Computed values

Within transition-state theory on r²SCAN+rVV10, the etch step *In + *PH + HF(g) + H2O(g) → *In-F + *PH-H + H2O(g) (HF splitting its H-F bond over In and PH, with H2O as the proton's relay) on InP(100)-(2×2), ending in P dimers with one H each (simulation cell with a 1.39 nm² cross-section parallel to the surface) (remark: not checked against measurements) is found to have a log10 of the rate constant of crossing the barrier in s⁻¹ (from the adsorbed state, 25 °C) of 0.2, a log10 of the rate constant of crossing the barrier in s⁻¹ (from the adsorbed state, 250 °C) of 5.0 and a log10 of the rate constant of crossing the barrier in s⁻¹ (from the adsorbed state, 600 °C) of 7.6.